With r²SCAN+rVV10, we obtain for the band of the Si-O stretch of OH bonded to Mo and Si (mixed with the Si-O stretch of OH bonded to Si; one mode per cell) at the reacting site before the step O-H* + O-MoOCl3* → (O)2MoOCl2* + HCl (earlier: MoOCl4 binds at O-H and loses Cl as HCl) on amorphous SiO2 with a surface OH density of 4.1 nm⁻² (computational cell 1.5 nm² in area) (remark: one small patch, and a learned potential made the glass) a mean length of the stretching bonds of 1.647 Å, a Cartesian force constant between the bond's two atoms (along the bond) of 22.6 eV/Å² and a share of the named motion in the band of 54 %. With DFT (PBEsol), we obtain for the band of the Si-H stretch of SiH2 bonded to N and O (the lower in wavenumber of 2 such; one mode per cell) at the reacting site before the step O-H* + O-SiH2(NHtBu)* → (O)2SiH2* + tBuNH2 (earlier: SiH2(NHtBu)2 binds at O-H and loses NHtBu as tBuNH2) on amorphous InGaZnO4 with 6.9 OH per nm² (1.2 nm² cell) (remark: one small patch, and a learned potential made the glass) a mean length of the stretching bonds of 1.504 Å. Calculations on the band of the Si-O stretch of OH bonded to Si (mixed with the motion of the slab's own bonds; 4 modes per cell) on (OH + H)/Si(100)-(2×1) with one pair on every dimer and all pairs oriented alike along the row (computational cell 1.2 nm² in area) with DFT (PBEsol) yield a mean length of the stretching bonds of 1.677 Å. With rev-vdW-DF2, we obtain for the band of the O-H stretch of hydrogen-bonded OH bonded to Si (2 modes per cell) at the reacting site before the step O-H* + SiMe3(NMe2) → O-SiMe3* + HNMe2 on β-Si3N4(0001) with 6.0 OH and 6.0 NH per nm² (1.5 nm² cell) a mean length of the stretching bonds of 0.984 Å. With DFT (PBEsol), we obtain for the band of the symmetric C-H stretch of CH3 bonded to Si (2 modes per cell) at the reacting site after the step O-H* + O-SiMe2(NMe2)* → (O)2SiMe2* + HNMe2 (earlier: SiMe2(NMe2)2 binds at O-H and loses NMe2 as HNMe2) on hydroxylated α-Al2O3(0001) (15.3 bridging OH/nm²) (computational cell 1.4 nm² in area) (remark: the product may have lower forms) a mean length of the stretching bonds of 1.104 Å.